Q: What does DFT (r2SCAN) give for MgNb$_3$Ir$_4$ in P4/mmm, no. 123?
A: The Nb-4d N(E$_F$) per eV per Nb atom is 1.18 and the Ir-5d N(E$_F$) per eV per Ir atom is 0.52.

Task: estimate the DFT (r2SCAN) result for CdZnO2 in P-4m2.
Answer: average electron effective mass 0.11 m_0

Task: estimate the r2SCAN+rVV10 result for Gd$_6$CoCl$_{10}$ in P$\bar{1}$, no. 2.
Answer: pressure coefficient of the band gap dE_g/dP -28.1 meV/GPa, calculated hydrostatic deformation potential of the gap (dE_g/dlnV) 0.60 eV, calculated direct-gap volume deformation potential a$_V$ 0.49 eV, logarithmic volume derivative of the magnetic moment 0.03 and bulk modulus (K) 21.2 GPa

Task: estimate the DFT (r2SCAN) result for Pr2InGe2 in P4/mbm.
Answer: ε$_2$^inter(3 eV) 18 and ε$_2$^inter(5 eV) 8.0

Task: estimate the DFT (r2SCAN) result for V$_2$Co$_2$GaSb in I$\bar{4}$2d, no. 122.
Answer: average volume per atom 14.8 A^3/atom

Task: estimate the DFT (r2SCAN) result for SrIrInSn in R3m, no. 160.
Answer: reflectivity for light of wavelength 450 nm 39 %, reflectivity for light of wavelength 550 nm 54 %, reflectivity for light of wavelength 633 nm 54 % and reflectivity for light of wavelength 650 nm 54 %

Q: What does r2SCAN+U+rVV10 give for C$_{12}$H$_{18}$MnO$_{14}$S$_2$ in P$\bar{1}$, no. 2?
A: The pressure coefficient of the band gap dE_g/dP is -175 meV/GPa, the calculated hydrostatic deformation potential of the gap (dE_g/dlnV) is 2.78 eV, the calculated direct-gap volume deformation potential a$_V$ is 2.89 eV, the logarithmic volume derivative of the magnetic moment is 0.00 and the bulk modulus (K) is 16.0 GPa.

Q: What does r2SCAN shifted to the HSE06 gap give for AlTaO$_4$ in P2$_1$/c, no. 14?
A: The E$_{onset}$ (direct absorption, α = 1/μm) is 4.16 eV, the calculated absorption threshold measured from the band-gap energy is 0.16 eV, the E$_{onset}$ (direct absorption, α = 10/μm) is 5.40 eV, the direct absorption coefficient at 589 nm is 0.00 per μm and the ideal PCE at 0.5 μm absorber thickness (direct transitions only) is 0.0 %.

Q: What does DFT (r2SCAN) give for CsBiF$_4$ in Cmcm, no. 63?
A: The Bi–F nearest-neighbor distance is 2.17 Å and the Cs–F nearest-neighbor distance is 3.03 Å.

Task: estimate the DFT (r2SCAN) result for HfGa$_3$Al$_2$ in Cmmm, no. 65.
Answer: average net Bader charge per Hf atom 1.16 e, average net Bader charge per Ga atom -0.76 e and average net Bader charge per Al atom 0.56 e

Q: What does DFT (r2SCAN) give for Hf$_2$ZrSn in Cmcm, no. 63?
A: The Hf-5d N(E$_F$) per eV per Hf atom is 0.51, the Zr-4d N(E$_F$) per eV per Zr atom is 0.74, the Sn-5s N(E$_F$) per eV per Sn atom is 0.006 and the Sn-5p N(E$_F$) per eV per Sn atom is 0.074.

Task: estimate the DFT (r2SCAN) result for Cu2AuGeSe4 in I-42m.
Answer: Cu 3d orbital occupancy per atom 9.7, mean energy of the filled copper 3d states measured from the Fermi level -2.18 eV, Au 5d orbital occupancy per atom 9.6, mean energy of the filled gold 5d states measured from the Fermi level -3.58 eV, Ge 4s orbital occupancy per atom 1.4 and mean energy of the filled germanium 4s states measured from the Fermi level -9.73 eV

Task: estimate the DFT (r2SCAN) result for Sr2NH in R-3m.
Answer: m$_e$* in the ab plane 0.68 m_0 and c-axis electron effective mass 0.83 m_0

Task: estimate the hybrid DFT (HSE06) result for Ca$_5$SnTe$_6$ in C2/m, no. 12.
Answer: calculated min. direct gap 2.67 eV, calculated band gap including spin-orbit coupling 2.22 eV and calculated minimum direct band gap with spin-orbit coupling 2.61 eV

Q: What does DFT (r2SCAN) give for Hf$_3$Cu$_4$Ga$_4$ in Immm, no. 71?
A: The copper electric field gradient (V$_{zz}$) is -1.92 ×10²¹ V/m², the EFG asymmetry parameter η at the Cu site is 0.09, the unsigned quadrupole coupling constant (QCC) of Cu is 10.2 MHz and the highest nuclear quadrupole resonance frequency of copper is 5.11 MHz.

Task: estimate the DFT (r2SCAN) result for PtAg$_{15}$ in P$\bar{6}$m2, no. 187.
Answer: E$_{form}$ -0.01 eV/atom

Q: What does r2SCAN+rVV10 give for Cs$_2$GdScS$_4$ in P$\bar{3}$m1, no. 164?
A: The energy above hull (E$_{hull}$) is 17 meV/atom, the cohesive energy E$_c$ is 4.86 eV/atom and the volumetric mass density is 4.53 g/cm^3.

Task: estimate the DFT (r2SCAN) result for U$_2$Ni$_{21}$B$_6$ in Fm$\bar{3}$m, no. 225.
Answer: color coordinate L* 80, redness (a*) 0.00, yellowness (b*) 2 and C* 2

Q: What does DFT (r2SCAN) give for GeSi in P$\bar{3}$m1, no. 164?
A: The calculated direct-gap volume deformation potential a$_V$ is -3.20 eV and the bulk modulus (K) is 84.5 GPa.

Q: What does DFT (r2SCAN) give for Sc$_3$Zr$_2$Al in Cmmm, no. 65?
A: The ε$_2$^inter(3 eV) is 12 and the ε$_2$^inter(5 eV) is 6.3.

Task: estimate the DFT (r2SCAN) result for LaAg2As2 in I4/mmm.
Answer: ε$_2$^inter(3 eV) 11 and ε$_2$^inter(5 eV) 7.2

Task: estimate the DFT (r2SCAN) result for chalcopyrite MgSiP$_2$.
Answer: C11 129 GPa, C12 54.0 GPa, C13 66.1 GPa, C33 88.8 GPa, C44 56.3 GPa and C66 43.0 GPa

Q: What does DFT (r2SCAN) give for Zr$_6$CoZn$_2$ in P$\bar{6}$2m, no. 189?
A: The E$_{form}$ is -0.19 eV/atom.

Q: What does DFT (r2SCAN) give for CaPb$_2$As$_2$O$_6$ in C2/m, no. 12?
A: The r2SCAN E$_g$ w/o SOC is 2.36 eV.